{"formula": "α-AlF3(01-12) at its fivefold site", "case": "reaction Al* + 3 F* + 3 H2O(g) → Al vacancy + Al(OH)3(g) + 3 HF(g) at a top Al atom (originally bonded to 5 F), 1.92 nm² cell", "xc": "r2SCAN+rVV10", "remark": "this method missed its lab check on which materials etch", "energy change of the overall reaction per etched atom [eV]": 7.14}
{"formula": "crystalline ScF3", "sg": "Pm-3m", "case": "etch reaction ScF3(s) + 2 Htfac(g) → ScF(tfac)2(g) + 2 HF(g) (tfac = trifluoroacetylacetonate)", "xc": "r2SCAN+rVV10", "energy change of the overall reaction per etched atom [eV]": 2.56}
{"formula": "(110) NiF2", "case": "reaction Ni* + 2 F* + Ga(NMe2)3(g) → Ni vacancy + NiF(NMe2)(g) + GaF(NMe2)2(g) at a top Ni atom (originally bonded to 5 F), A = 1.20 nm² per surface cell", "xc": "RPBE//r2SCAN+rVV10", "remark": "r2SCAN+rVV10 missed its lab check on which materials etch", "energy change of the overall reaction per etched atom [eV]": 1.88}
{"formula": "crystalline FeCl2", "sg": "C2/m", "case": "etch reaction FeCl2(s) + 2 CO(g) → FeCl2(CO)2(g)", "xc": "r2SCAN+rVV10", "energy change of the overall reaction per etched atom [eV]": 0.32}
{"formula": "(111) BaF2", "case": "reaction Ba* + 2 F* + 2 Al(CH3)3(g) → Ba vacancy + Ba(CH3)2(g) + 2 AlF(CH3)2(g) at a top Ba atom (originally bonded to 7 F), A = 1.48 nm² per surface cell", "xc": "r2SCAN+rVV10", "remark": "this method missed its lab check on which materials etch", "energy change of the overall reaction per etched atom [eV]": 7.47}
{"formula": "fluorinated monoclinic ZrO2(-111), with 18.0 F per nm²", "case": "reaction Zr* + 4 F* + H(Me2amd)(g) → Zr vacancy + ZrF3(Me2amd)(g) + HF(g) (Me2amd = N,N'-dimethylacetamidinate) at a top Zr atom (originally bonded to 6 F; already out on the surface, 6.4 Å from its lattice site), in a rebuilt form of the surface, 1.33 nm² cell", "xc": "HSE06-D3(BJ)//r2SCAN+rVV10", "remark": "r2SCAN+rVV10 missed its lab check on which materials etch; the surface has many rebuilt forms, and lower ones may exist; the surface is metastable, as it has a lower form", "energy change of the overall reaction per etched atom [eV]": 2.69}
{"formula": "sixfold-coordinated site on GaF3(01-12)", "case": "reaction Ga* + 3 F* + 3 Sn(acac)2(g) → Ga vacancy + Ga(acac)3(g) + 3 SnF(acac)(g) at a top Ga atom (originally bonded to 6 F), A = 2.01 nm² per surface cell", "xc": "rev-vdW-DF2//r2SCAN+rVV10", "remark": "r2SCAN+rVV10 missed its lab check on which materials etch", "energy change of the overall reaction per etched atom [eV]": 1.94}
{"formula": "(001) SnF4", "case": "reaction Sn* + 4 F* + CH3COOH(g) → Sn vacancy + SnF3(CH3COO)(g) + HF(g) at a top Sn atom (originally bonded to 6 F), A = 1.65 nm² per surface cell", "xc": "rev-vdW-DF2//r2SCAN+rVV10", "remark": "r2SCAN+rVV10 missed its lab check on which materials etch", "energy change of the overall reaction per etched atom [eV]": 2.98}